compound  space group  system  theory  remark  substitution energy E$_{sub}$ [eV]
In$_5$AlP$_4$Sb$_2$  P1  Ge$_{In}$ (site 1 of 5), 1/20 substitution  r2SCAN+D3(BJ)-ATM  doubtful  0.91
stannite-type Cu$_2$ZnSnSe$_4$  -  O$_{Se}$, 1/16 substitution  DFT-PBEsol  -  -0.52
Sc$_5$Ga$_3$  C2/m  In$_{Ga}$ (site 2 of 2), 1/12 substitution  DFT-HSE06  -  0.51
wolframite-type ScNbO4  P2/c  Na atom occupying a Sc lattice site, 1 of 4 replaced  DFT-PBEsol  -  9.23
3R-ScCuO$_2$  -  Rh$_{Cu}$, 1/13 substitution  DFT-r2SCAN  -  2.08
TiVPt$_3$Si$_5$  P3m1  Ag$_{Pt}$ (site 3 of 3), 1/9 substitution  PET-OMat-S (machine-learned potential)  -  2.57
MgScNi$_4$  F$\bar{4}$3m  Co$_{Ni}$, 1/16 substitution  DFT-r2SCAN  -  0.46
Li2Nb2Se3S  P3m1  Ti substituting for Nb (next to 3 S and 3 Se), 1 in 8  DFT-r2SCAN  -  -0.40
MnRu2Sb  Fm-3m  Sc substituting for Mn, 1 in 8  DFT-HSE06  doubtful: it includes the strain energy of another functional's geometry  -2.03
Rh$_4$SiP  R$\bar{3}$m  S$_{P}$, 1/4 substitution  DFT-PBEsol  doubtful  1.10
SiO$_2$  P6$_3$22  Pt$_{Si}$, 1/12 substitution  SevenNet-0 (machine-learned potential)  -  9.85
SnGe$_8$C  Cm  Al$_{Ge}$ (site 4 of 8), 1/24 substitution  DFT-HSE06  -  0.37